DFT results

Calculations on molybdenum substituting for titanium (Mo_{Ti}) in rutile TiO2 (charge +1, spin 1/2, about Cs symmetry, nucleus: Mo with 6 O at 1.79 to 2.09 Å, part of the defect and with the most spin) with HSE06 (remark: its structure isn't quite that of the measured centre) yield a net spin on the atom (in its Voronoi cell) of 0.787 electrons, a net s spin on the atom (in its PAW sphere) of 0.004 electrons, a net d spin on the atom (in its PAW sphere) of 0.742 electrons and a net f spin on the atom (in its PAW sphere) of 0.001 electrons.
Calculations on the complex formed by hafnium substituting for silicon and a vacant nitrogen site (Hf_{Si}–Va_{N}) in β-Si3N4 (charge 0, spin 1/2, on the N site with 3 Si at a mean 1.73 Å, about Cs symmetry, nucleus: N with 2 Si at 1.71 Å and 1 Hf at 2.07 Å, 2.07 Å from the atom with the most spin) with r2SCAN on HSE06 geometries yield a net spin on the atom (in its Voronoi cell) of 0.054 electrons.
Calculations on the complex formed by a native oxygen interstitial and a native oxygen interstitial (O_{i}–O_{i}) in hexagonal La2O3 [P-3m1, trigonal] (charge -1, spin 1/2, about C1 symmetry, nucleus: La with 7 O at 2.34 to 2.75 Å, 4.83 Å from the atom with the most spin) with HSE06 (remark: this charge is never the stable one) yield a net spin on the atom (in its Voronoi cell) of 0.005 electrons, a net s spin on the atom (in its PAW sphere) of 0.001 electrons, a net p spin on the atom (in its PAW sphere) of 0.002 electrons, a net d spin on the atom (in its PAW sphere) of 0.002 electrons and a net f spin on the atom (in its PAW sphere) of 0.001 electrons.
Calculations on the complex formed by zinc substituting for gallium and interstitial hydrogen (Zn_{Ga}–H_{i}) in beta-Ga2O3 [C2/m, monoclinic] (charge +1, spin 1/2, on the Ga site with 4 O at a mean 1.84 Å, about C1 symmetry, nucleus: Ga with 6 O at 1.92 to 2.06 Å, 2.04 Å from the atom with the most spin) with DD-PBE0 on HSE06 geometries yield a net spin on the atom (in its Voronoi cell) of -0.006 electrons.
With PBEsol on HSE06 geometries, we obtain for the complex formed by silicon substituting for aluminum and titanium substituting for aluminum (Si_{Al}–Ti_{Al}) in w-AlN (charge +1, spin 1/2, about C1 symmetry, nucleus: Al with 4 N at 1.87 to 1.95 Å, 3.17 Å from the atom with the most spin) a net spin on the atom (in its Voronoi cell) of 0.011 electrons.
Calculations on the complex formed by fluorine substituting for oxygen and scandium substituting for hafnium (F_{O}–Sc_{Hf}) in ferroelectric orthorhombic HfO2 (charge +1, spin 1/2, on the O site with 3 Hf at a mean 2.10 Å, about C1 symmetry, nucleus: Sc with 6 O at 2.08 to 2.27 Å and 1 F at 2.15 Å, part of the defect, 2.27 Å from the atom with the most spin) with PBEsol on HSE06 geometries (remark: a lower, rearranged state exists; the electron may be partly the host's own) yield a net spin on the atom (in its Voronoi cell) of -0.006 electrons.
With r2SCAN on HSE06 geometries, we obtain for ruthenium substituting for silicon (Ru_{Si}) in 3C-SiC [F-43m, cubic] (3C polytype, charge +1, spin 1/2, about D2d symmetry, nucleus: C with 4 Si at 1.88 to 1.89 Å, 3.63 Å from the atom with the most spin, mean of 4 alike) a net spin on the atom (in its Voronoi cell) of 0.006 electrons.
Calculations on F on O's site next to Zn on Sn's site in rutile SnO2 [P42/mnm] (charge 0, spin 1/2, about Cs symmetry, nucleus: Sn with 6 O at 2.01 to 2.14 Å, 2.14 Å from the atom with the most spin) with PBEsol on HSE06 geometries yield a net spin on the atom (in its Voronoi cell) of -0.005 electrons.
With DD-PBE0 on HSE06 geometries, we obtain for the complex formed by lanthanum substituting for zirconium and titanium substituting for hafnium (La_{Zr}–Ti_{Hf}) in hafnium zirconium oxide HfZrO4 [Pc, monoclinic] (polar orthorhombic phase, Hf and Zr in alternate (001) planes, charge -2, spin 1/2, about C1 symmetry, nucleus: Hf with 7 O at 2.05 to 2.27 Å, 3.56 Å from the atom with the most spin) a net spin on the atom (in its Voronoi cell) of 0.001 electrons.
Calculations on the complex formed by carbon substituting for phosphorus and a vacant phosphorus site (C_{P}–Va_{P}) in zinc blende InP (charge +1, spin 1/2, about Cs symmetry, nucleus: In with 4 P at 2.55 to 2.58 Å, 4.1 Å from the atom with the most spin) with HSE06 (remark: this charge is never the stable one) yield a net spin on the atom (in its Voronoi cell) of 0.009 electrons, a net s spin on the atom (in its PAW sphere) of 0.002 electrons, a net p spin on the atom (in its PAW sphere) of 0.005 electrons and a net d spin on the atom (in its PAW sphere) of 0.002 electrons.
With HSE06, we obtain for the complex formed by silicon substituting for gallium and a vacant phosphorus site (Si_{Ga}–Va_{P}) in zinc blende GaP [F-43m, cubic] (charge -1, spin 1/2, about C1 symmetry, nucleus: P with 4 Ga at 2.35 to 2.41 Å, 2.41 Å from the atom with the most spin) (remark: a lower, rearranged state exists) a net spin on the atom (in its Voronoi cell) of 0.069 electrons, a net s spin on the atom (in its PAW sphere) of 0.008 electrons, a net p spin on the atom (in its PAW sphere) of 0.029 electrons and a net d spin on the atom (in its PAW sphere) of 0.003 electrons.
Calculations on a cadmium substitutional (Cd_{Ge}) in diamond-cubic Ge (at the measured lattice, charge -1, spin 1/2, about Cs symmetry, nucleus: Ge with 3 Ge at 2.42 to 2.43 Å and 1 Cd at 2.58 Å, with the most spin) with PBEsol on HSE06 geometries (remark: probably depends on the cell's size; sensitive to the k-mesh) yield a net spin on the atom (in its Voronoi cell) of 0.122 electrons.
With PBEsol on HSE06 geometries, we obtain for cobalt substituting for hafnium (Co_{Hf}) in zircon-type HfSiO4 (charge -3, spin 1, about C2v symmetry, nucleus: Si with 4 O at 1.60 to 1.64 Å, 3.48 Å from the atom with the most spin, mean of 2 alike) a net spin on the atom (in its Voronoi cell) of 0.001 electrons.
Calculations on Ni on Y's site in cubic Y2O3 [Ia-3] (charge -1, spin 1, on the Y site with 6 O at a mean 2.28 Å, about S6 symmetry, nucleus: Ni with 6 O at 2.24 Å, part of the defect and with the most spin) with HSE06 yield a net spin on the atom (in its Voronoi cell) of 1.774 electrons, a net s spin on the atom (in its PAW sphere) of 0.004 electrons and a net d spin on the atom (in its PAW sphere) of 1.753 electrons.
Calculations on the complex formed by calcium substituting for aluminum and yttrium substituting for aluminum (Ca_{Al}–Y_{Al}) in α-Al2O3 (charge 0, spin 1/2, about C1 symmetry, nucleus: Y with 8 O at 2.07 to 3.00 Å, part of the defect, 4.13 Å from the atom with the most spin) with PBEsol on HSE06 geometries yield a net spin on the atom (in its Voronoi cell) of 0.014 electrons.
With DD-PBE0 on HSE06 geometries, we obtain for technetium substituting for zirconium (Tc_{Zr}) in monoclinic ZrO2 (charge +1, spin 1, about C1 symmetry, nucleus: Zr with 7 O at 2.04 to 2.28 Å, 3.43 Å from the atom with the most spin) a net spin on the atom (in its Voronoi cell) of 0.004 electrons.
With PBEsol on HSE06 geometries, we obtain for B on Si's site next to O on N's site in Si2N2O [Cmc21] (charge +1, spin 1/2, about C1 symmetry, nucleus: Si with 1 O at 1.60 Å and 3 N at 1.69 to 1.82 Å, 1.82 Å from the atom with the most spin) a net spin on the atom (in its Voronoi cell) of -0.002 electrons.
With HSE06, we obtain for interstitial platinum (Pt_{i}) in zinc blende GaAs (charge +1, spin 1/2, about C1 symmetry, nucleus: As with 4 Ga at 2.45 to 2.46 Å, 3.77 Å from the atom with the most spin) a net spin on the atom (in its Voronoi cell) of 0.017 electrons, a net s spin on the atom (in its PAW sphere) of 0.001 electrons and a net p spin on the atom (in its PAW sphere) of 0.009 electrons.
Calculations on a chlorine substitutional (Cl_{Si}) in diamond cubic Si (charge 0, spin 1/2, about C1 symmetry, nucleus: Si with 3 Si at 2.30 to 2.31 Å, 4.35 Å from the atom with the most spin) with r2SCAN on HSE06 geometries (remark: may be spin-contaminated) yield a net spin on the atom (in its Voronoi cell) of 0.433 electrons.
With r2SCAN on HSE06 geometries, we obtain for the complex formed by an oxygen substitutional and a tin substitutional (O_{C}–Sn_{C}) in C [Fd-3m, cubic] (charge -1, spin 1/2, about C1 symmetry, nucleus: C with 4 C at 1.48 to 1.56 Å, 1.48 Å from the atom with the most spin) a net spin on the atom (in its Voronoi cell) of -0.001 electrons.
With HSE06, we obtain for the complex formed by hafnium substituting for silicon and sulfur substituting for oxygen (Hf_{Si}–S_{O}) in alpha-quartz SiO2 (charge +1, spin 1/2, about C1 symmetry, nucleus: Si with 3 O at 1.60 Å and 1 S at 2.13 Å, 2.13 Å from the atom with the most spin) a net spin on the atom (in its Voronoi cell) of 0.008 electrons, a net s spin on the atom (in its PAW sphere) of -0.003 electrons, a net p spin on the atom (in its PAW sphere) of -0.005 electrons and a net d spin on the atom (in its PAW sphere) of 0.002 electrons.
Calculations on the complex formed by silver substituting for zinc and a vacant zinc site (Ag_{Zn}–Va_{Zn}) in zincite (ZnO) (charge 0, spin 1/2, about Cs symmetry, nucleus: O with 4 Zn at 1.98 Å, 2.98 Å from the atom with the most spin) with r2SCAN on HSE06 geometries yield a net spin on the atom (in its Voronoi cell) of 0.044 electrons.
Calculations on ruthenium substituting for titanium (Ru_{Ti}) in antiferrodistortive SrTiO3 (charge +2, spin 1, about C1 symmetry, nucleus: Ti with 6 O at 1.88 to 2.01 Å, 3.93 Å from the atom with the most spin) with PBEsol on HSE06 geometries (remark: some of the distortion may be the host's own) yield a net spin on the atom (in its Voronoi cell) of 0.009 electrons.